PET-OMAD-S (machine-learned potential) predicts that Nb4Au in Fmmm (-1.2% strain applied along the [001] axis) has a total energy per atom referenced to zero strain of 0.918 meV atom⁻¹ and a uniaxial stress (tension positive) of -1.397 GPa. DFT (PBEsol) gives BeAs2 in C2/c (-0.8% biaxial strain in the (001) plane) a total energy per atom referenced to zero strain of 1.073 meV atom⁻¹ and an avg. in-plane stress (+ = tension) of -1.137 GPa. HSE06 hybrid DFT predicts that CdSe in Fm-3m (+1.8% shear strain between [110] and [001]) has a total energy per atom referenced to zero strain of 0.722 meV atom⁻¹ and a shearing stress (τ) of 0.554 GPa. rev-vdW-DF2 gives HfZrI4Cl2 in C2 (-2% isotropic strain within the (001) plane) a total energy per atom referenced to zero strain of 2.569 meV atom⁻¹ and an avg. in-plane stress (+ = tension) of -0.557 GPa. SevenNet-l3i5 (machine-learned potential) gives Zr3AlO in Cmcm (+1% isotropic strain within the (001) plane) a total energy per atom referenced to zero strain of 2.508 meV atom⁻¹ and an avg. in-plane stress (+ = tension) of 2.276 GPa. HSE06+D3(BJ) predicts that In4PbGe3Te4 in Pm (+0.75% biaxial strain in the (001) plane) has a total energy per atom referenced to zero strain of 0.634 meV atom⁻¹ and an avg. in-plane stress (+ = tension) of 0.327 GPa. r2SCAN meta-GGA gives Hf4BC3 in Pm-3m (+2.4% strain applied along the [111] axis) (remark: doubtful) a total energy per atom referenced to zero strain of 8.592 meV atom⁻¹. SevenNet-0 (machine-learned potential) gives BC2V6 in R-3 (+1% biaxial strain in the (0001) plane, other dimensions held) a total energy per atom referenced to zero strain of 2.464 meV atom⁻¹ and an avg. in-plane stress (+ = tension) of 3.442 GPa. EAM (force field) gives beta-W (-2% strain applied along the [111] axis) a total energy per atom referenced to zero strain of 4.428 meV atom⁻¹ and a uniaxial stress (tension positive) of -4.512 GPa. MEAM (force field) predicts that L12 TiCo3 in Pm-3m (-3% isotropic strain within the (110) plane) has a total energy per atom referenced to zero strain of 24.14 meV atom⁻¹ and an avg. in-plane stress (+ = tension) of -11.26 GPa. PET-MAD-S 1.6+D3(BJ) (machine-learned potential) gives CsKTi2O12I2 in C2 (biaxially strained by +2.4% in the (001) plane, cell otherwise fixed) a total energy per atom referenced to zero strain of 7.392 meV atom⁻¹ and an avg. in-plane stress (+ = tension) of 2.877 GPa. HSE06 hybrid DFT gives Cd4OS3 in Pmn2_1 (uniaxially strained by +3% along [100], zero transverse strain) (remark: doubtful: two programs disagree under PBEsol) a total energy per atom referenced to zero strain of 6.100 meV atom⁻¹. BEEF-vdW gives Sb4S3 in R-3m (+1% isotropic strain within the (0001) plane) a total energy per atom referenced to zero strain of 0.962 meV atom⁻¹ and an avg. in-plane stress (+ = tension) of 0.566 GPa. optB88-vdW gives hexagonal Li3Sb in P63/mmc (+3.6% biaxial strain in the (0001) plane) a total energy per atom referenced to zero strain of 12.57 meV atom⁻¹ and an avg. in-plane stress (+ = tension) of 2.572 GPa. CHGNet 0.3.0 (machine-learned potential) predicts that Sb2RuFeO6 in Cm (-4.5% strain applied along the [100] axis) (remark: doubtful: it relaxed to a cell whose proportions differ from the given one's by over 8%) has a total energy per atom referenced to zero strain of 5.097 meV atom⁻¹ and a uniaxial stress (tension positive) of -2.627 GPa. MEAM (force field) gives Co9Cu5 in Amm2 (+3.6% isotropic strain within the (001) plane) a total energy per atom referenced to zero strain of 20.80 meV atom⁻¹ and an avg. in-plane stress (+ = tension) of 8.468 GPa. r2SCAN meta-GGA gives BaTl2O4 in Cmcm (+0.5% strain applied along the [001] axis) a total energy per atom referenced to zero strain of 0.097 meV atom⁻¹ and a uniaxial stress (tension positive) of 0.481 GPa. DFT (PBEsol) gives Ta3NbO10 in Cm (+0.8% biaxial strain in the (001) plane) a total energy per atom referenced to zero strain of 2.632 meV atom⁻¹ and an avg. in-plane stress (+ = tension) of 3.998 GPa. PET-OMat-S (machine-learned potential) predicts that AuAgS4 in P2/c (+2% isotropic strain within the (001) plane) has a total energy per atom referenced to zero strain of 2.742 meV atom⁻¹ and an avg. in-plane stress (+ = tension) of 0.976 GPa. DFT (PBEsol) predicts that BaSrAg2Au2Sn2Se8 in P2 (+2% isotropic strain within the (001) plane) has a total energy per atom referenced to zero strain of 2.221 meV atom⁻¹ and an avg. in-plane stress (+ = tension) of 0.684 GPa. r2SCAN meta-GGA predicts that Sc3P2Bi in P6_3/mmc (-4.5% strain applied along the [0001] axis) has a total energy per atom referenced to zero strain of 14.27 meV atom⁻¹ and a uniaxial stress (tension positive) of -4.497 GPa. r2SCAN meta-GGA gives brannerite-type ZnV2O6 (+2% strain applied along the [001] axis) a total energy per atom referenced to zero strain of 0.752 meV atom⁻¹ and a uniaxial stress (tension positive) of 1.369 GPa. SevenNet-l3i5 (machine-learned potential) predicts that K2TaCl6 in Fm-3m (-0.5% isotropic strain within the (110) plane) has a total energy per atom referenced to zero strain of 0.085 meV atom⁻¹ and an avg. in-plane stress (+ = tension) of -0.091 GPa. PET-OMat-S (machine-learned potential) predicts that double perovskite NaLa2TaO6 ([010], [001] shear strain component = +3%) has a total energy per atom referenced to zero strain of 2.326 meV atom⁻¹ and a shearing stress (τ) of 1.749 GPa.